Calculated properties

Within DFT (r2SCAN), tetragonal MgCd4O5 (I-4) is found to have a lowest optical phonon frequency at Γ (imaginary shown as negative) of 80.12 cm^-1, a direction-averaged lattice contribution to the thermal conductivity at 300 K of 7.689 W/m-K, an in-plane (⊥ c) lattice thermal conductivity at 300 K of 7.993 W/m-K and an isotopically pure lattice thermal conductivity κ_pure at 300 K, averaged over x, y and z of 7.859 W/m-K.

In the lab, Mg2TiO4 (cubic, Fd-3m) shows a refractive index of 1.959 (at 589 nm). Within r²SCAN+D3(BJ), monoclinic magnesium orthotitanate (C2/m) is found to have a lowest optical phonon frequency at Γ (imaginary shown as negative) of -165.8 cm^-1, an average high-frequency dielectric constant of 3.849 and a directionally averaged long-wavelength refractive index of 1.962.